Computed values

stibnite (antimony trisulfide), Al dopant on a Sb site, at the 4c position, 5 × S at ⟨d⟩ = 2.70 Å, Δμ = 0 for every species exchanged, relative to its elemental phase; rev-vdW-DF2 with HSE06 band edges (remark: a lower state may be missing; not checked against measurements); defect formation energy E^f for a mid-gap Fermi level -1.53 eV; most stable charge state with the Fermi level at midgap 0.00 e
non-crystalline In-Ga oxide of metal composition In:Ga = 1:2, O atom (neighbours Ga at 2.04 Å (which has 5 O), In at 2.14 Å (5 O), In at 2.26 Å (6 O), In at 2.26 Å (5 O); 2.24 Å from the defect) at an O vacancy (charge +2; the missing O was bonded to 3 In and 1 Ga; nearest metals In at 2.3 Å, In at 2.3 Å, Ga at 2.5 Å, In at 2.9 Å and Ga at 3.6 Å), 1 eV line broadening, absolute energy scale set by the measured peak of ZnO; LAK with a full core hole on r2SCAN geometries (remark: not checked against measurements; a learned potential made the glass; includes a lasting rearrangement of the glass); peak absorption cross section at the oxygen K edge (1st peak out of 2) 1.49 Mb; X-ray absorption cross-section σ at the 2nd of 2 O K-edge peaks 0.39 Mb
bare Rh(100) following hydrogen adsorption, 10.5 × 10¹⁴ cm⁻² H added, removal of one surface atom as Rh(g), periodic surface cell, 1.15 nm² in area; RPBE//r2SCAN+rVV10 (remark: not checked against measurements; an upper bound; r2SCAN+rVV10's magnetism here may be an artefact); ΔE<sub>removal</sub> at the most favorable site found, with any ligands drawn from the surface 5.47 eV
WN (Pm-3m), dissolved Sn, rich limits set by the pure elements or spontaneous vacancies, ignoring other compounds; optB86b-vdW on r2SCAN geometries (remark: not checked against measurements; this route is in doubt); Q<sub>int</sub> (equilibrium, W-rich, from the most stable site) 5.70 eV; Q<sub>int</sub> (equilibrium, N-rich, from the most stable site) 6.78 eV
diamond(100)-(2×1), with one H on each dimer atom, after replacing 11.9 H per nm² by F, periodic surface cell, 1.01 nm² in area; r2SCAN+rVV10 (remark: from a provisional projection); baseline mean ICOHP per surviving C–C back bond, prior to modification, surface C that goes on to bond 1 added F -10.07 eV; mean ICOHP per intact C–C back bond in the modified surface, surface C carrying 1 added F -10.24 eV
the gas-phase ligand exchange SnCl4 + GeH4 → SnHCl3 + GeH3Cl; r2SCAN-D4//ωB97X-D3(BJ) (remark: not checked against measurements); H(TS) − H(separated reactants) at 298 K on the singlet (S = 0) surface 130.4 kJ mol⁻¹
wurtzite aluminum nitride (P6<sub>3</sub>mc), Ca dopant on an Al site next to a Li dopant on an Al site, charge -2, spin 1/2, about Cs symmetry, nucleus: Al with 4 N at 1.83 to 1.90 Å, 1.83 Å from the atom with the most spin, mean of 2 alike; hybrid DFT (HSE06) (remark: the isotropic part lacks core polarization); a<sub>iso</sub>(²⁷Al) -30.5 MHz; ²⁷Al anisotropic hyperfine constant b (A∥ = a + 2b) 0.85 MHz
a bilayer of GaSe-type In2SSe (S-In-In-Se from the bottom) on GaSe-type In2SSe (Se-In-In-S from the bottom) in AbbA CbbC stacking, sites lettered from the bottom, anions in capitals; DFT (LDA) (remark: not checked against measurements); valence band edge E<sub>v</sub> relative to the vacuum above the top surface -5.891 eV; CBM energy referenced to the top-surface vacuum level -4.694 eV
the gas-phase insertion HfF4 + SiF2 → Hf(SiF3)F3; ωB97M-V//ωB97X-D3(BJ); κ<sub>Eck</sub> at 100 °C for the highest-lying TS 1; κ<sub>Eck</sub> at 200 °C for the highest-lying TS 1; κ<sub>Eck</sub> at 300 °C for the highest-lying TS 1; κ<sub>Eck</sub> at 400 °C for the highest-lying TS 1
freestanding anatase (I41/amd) TiO<sub>2</sub> (101) slab with 6 cation layers, 2×1 cell, bare, 1 Hf_Ti per 39 Å² cell, dopants in the outermost cation layer; LDA on r2SCAN+rVV10 geometries (remark: not checked against measurements); solution energy (taking up monoclinic HfO2 and giving off rutile TiO2) 0.437 eV per Hf; change in the vacuum level difference across the slab relative to the undoped slab (surface closer to the dopants minus surface farther away) 0.14 eV
α-cristobalite SiO<sub>2</sub>(101) slab with single (Q3) silanols at a coverage of 4.9 nm⁻², O atom (in C6H13O3V; bonded to V) of the adsorbed product of the step O-VO(OiPr)2* + H → O-VO(OiPr)(OCMe2)* + H2 (earlier: VO(OiPr)3 binds at O-H and loses OiPr as iPrOH), coverage 0.61 × 10¹⁴ cm⁻²; r2SCAN+rVV10 (remark: the product may have lower forms); bonded O–V distance 1.59 angstrom; height h above the top non-H atom of the adsorbate-free slab 2.1 angstrom
Si<sub>2</sub>H<sub>6</sub> adsorbed at the bare (10-10) facet of GaN, molecular adsorbate, areal density 1.01 nm⁻²; r2SCAN+rVV10 (remark: not checked against measurements; at best metastable, as a reacted form is lower in r2SCAN+rVV10); adsorption energy, negative when adsorption is favourable -0.74 eV
monoclinic hafnium oxide, F dopant on an O site next to a La dopant on a Hf site, charge +1, spin 1/2, on the O site with 3 Hf at a mean 2.08 Å, about C1 symmetry, nucleus: O with 2 Hf at 2.04 to 2.11 Å, 1 O at 2.09 Å and 1 La at 2.35 Å, with the most spin; r2SCAN on HSE06 geometries (remark: in a test radical the isotropic part was over 25% off the all-electron value); ¹⁷O isotropic hyperfine coupling constant -78.0 MHz; electron–nuclear dipolar coupling constant T for ¹⁷O (A∥ = A<sub>iso</sub> + 2T) -76.2 MHz
reaction ZrCp2Cl2* + H* → ZrCp2Cl* + HCl* on Si-terminated ZrSi2(021) (axes c < a < b); harmonic transition-state theory on optB88-vdW//rev-vdW-DF2 (remark: the same calculation in rev-vdW-DF2 missed its lab check on barriers; a lower path, on which other bonds change too, may exist; the barrier may be far too high, as the path may not begin at the reactant's lowest pose); log10(k<sub>f</sub>/s⁻¹) at 200 °C, per site at unit coverages -6.9; log10(k<sub>f</sub>/s⁻¹) at 300 °C, per site at unit coverages -3.4; log10(k<sub>f</sub>/s⁻¹) at 400 °C, per site at unit coverages -0.9; log10 of the reverse rate coefficient in s⁻¹ per surface site at 300 °C, for unit coverages of the reacting species 10.6
zinc-blende boron nitride, Mn dopant on a B site, charge -1, spin 5/2, about Td symmetry, nucleus: B with 4 N at 1.56 to 1.57 Å, 3.61 Å from the atom with the most spin, mean of 6 alike; DD-PBE0 on HSE06 geometries; a<sub>iso</sub>(¹¹B) -0.05 MHz; axial part b of the boron-11 hyperfine tensor (where A∥ = a + 2b) 0.54 MHz; boron-11 quadrupole coupling constant (QCC) -0.17 MHz; atomic spin population (Voronoi partitioning) 0.001 electrons
process 2 BeCl<sub>2</sub>(cr) → Be<sub>2</sub>Cl<sub>4</sub>(g), framework structure, space group I41/acd, 16 formula units per primitive cell; rev-vdW-DF2 (remark: this method missed its lab check on differences between like compounds; this functional's sublimation energies depend on the pseudopotentials); static energy of sublimation ΔE<sub>sub</sub>, phonons and molecular vibrations excluded 168.2 kJ mol⁻¹; solid-to-gas enthalpy change at 298 K 164.3 kJ mol⁻¹